1. CoPtNi2Al2 in P4mm: HSE06 (remark: doubtful: it includes the strain energy of another functional's geometry) formation energy from the elements -0.50 eV per atom
2. SrHfO3 in P4/mbm: PBEsol (remark: doubtful) formation energy from the elements -3.50 eV per atom [experimental value: SrHfO3 (monoclinic): formation enthalpy = -1783.6 kJ/mol (298 K)]
3. Sr8RhAu2 in C2/m: r2SCAN+SOC formation energy from the elements -0.40 eV per atom
4. ZnGeSbAs in I2_12_12_1: vdW-DF3-opt2 formation energy from the elements -0.03 eV per atom
5. La4YIn5 in P4/mmm: PET-OMat-S (machine-learned potential) formation energy from the elements -0.52 eV per atom
6. BaRhAg2In4 in R-3m: PBEsol formation energy from the elements -0.27 eV per atom
7. Ba4O3 in P-43m: AM05 formation energy from the elements -2.20 eV per atom
8. Y4NbN5 in I4: r²SCAN formation energy from the elements -1.78 eV per atom
9. Pt7Ga2Sn in I4/mmm: r2SCAN+SOC (remark: doubtful: it includes the strain energy of another functional's geometry) formation energy from the elements -0.41 eV per atom
10. ZnPbF6 in R-3: HSE06 formation energy from the elements -2.17 eV per atom
11. Ti2PdSiGe in Pmc2_1: LDA formation energy from the elements -0.77 eV per atom
12. CoSn in P63/mmc: MACE-MPA-0 (machine-learned potential) formation energy from the elements 0.01 eV per atom [experimental value: CoSn (P6/mmm): formation enthalpy = -7 kcal/mol (298 K)]
13. BaPb3O4 in Pm: rev-vdW-DF2 formation energy from the elements -1.66 eV per atom
14. TiSiC2 in P3m1: WC (remark: doubtful: it includes the strain energy of another functional's geometry) formation energy from the elements -0.14 eV per atom
15. B7N4P3 in Imm2: PBEsol formation energy from the elements -0.49 eV per atom
16. TaNb2VN4 in P-6m2: r²SCAN (remark: doubtful: it includes the strain energy of another functional's geometry) formation energy from the elements -1.33 eV per atom